| crystal | system | method | remark | result |
|---|---|---|---|---|
| a Si dangling bond (backed by three Si) near the interface of SiO2 on Si0.75Ge0.25(001) strained to Si | 0.8 Å into the Si0.75Ge0.25 from interface 2, total charge 0, reaction: Si-F → bare Si + F in a nearby bond | RPBE | one path at one site in one model; the bonds that change differ from those named; not checked against measurements | forward activation energy 2.23 eV |
| Si DB backed by three C atoms near the interface of SiO2 with the polar faces of 4H-SiC, interface model 3 | 0.6 Å into the 4H-SiC from interface 1, the Si face, (0001), of 4H-SiC against SiO2, total charge 0, reaction: Si• + HCl → Si-Cl + H | RPBE | one path at one site in one model; the released atom ends up bonded, not free; not checked against measurements | forward activation energy 0.56 eV; barrier height for the reverse reaction 2.58 eV; reaction energy ΔEr (EFS − EIS) -2.02 eV |
| an O dangling bond (backed by one Al and one H) near the interface of amorphous Al2O3 on monolayer WSe2 | 0.9 Å into the amorphous Al2O3 from interface 2, total charge 0, reaction: O-H + H′2 → O-H′ + HH′ | HSE06+D3(BJ) | one path at one site in one model; an end point may not be fully relaxed; more than one step, with one saddle converged; not checked against measurements | forward activation energy 1.67 eV; barrier height for the reverse reaction 1.67 eV |
| SiO2 on biaxially strained Si0.5Ge0.5(001) (in-plane lattice constant of Si) | Si dangling bond (backed by two Si and one Ge, a model of the Pb1 centre) near the interface, 1.0 Å into the Si0.5Ge0.5 from interface 1, total charge 0, reaction: Si• + H2O → Si-OH + H | RPBE | one path at one site in one model; the released atom ends up bonded, not free; an end point may not be fully relaxed; not checked against measurements | forward activation energy 1.87 eV |
| •Si≡Si_2O defect in the near-interface region of HfO2/SiO2 on (001)-oriented Si (structural model 2) | 0.5 Å into the Si from interface 1, the upper (001) face of Si against SiO2, total charge 0, reaction: Si• + H2O → Si-OH + H | r²SCAN+rVV10 | one path at one site in one model; the released atom ends up bonded, not free; not checked against measurements | forward activation energy 0.38 eV; barrier height for the reverse reaction 2.04 eV; reaction energy ΔEr (EFS − EIS) -1.66 eV |
| oxygen vacancy near the a-HfO2/a-SiO2 interface (model 2) | 0.3 Å into the amorphous HfO2 from interface 1, total charge 0, reaction: the O vacancy + H2 → 2 H on its cations | r²SCAN | one path at one site in one model; the H2 is bound to the site; may include a change elsewhere in the stack; the start was held apart, and is no minimum; a doubtful saddle; no saddle lies above both ends; not checked against measurements | forward activation energy 0.00 eV |
| oxygen vacancy near the interface of germanium (001) with GeO2 | 2.1 Å into the amorphous GeO2 from interface 1, total charge 0, reaction: Ge-Ge + H2O → Ge-OH + H-Ge | r²SCAN+rVV10 | one path at one site in one model; not checked against measurements | forward activation energy 1.55 eV; barrier height for the reverse reaction 0.76 eV; reaction energy ΔEr (EFS − EIS) 0.79 eV |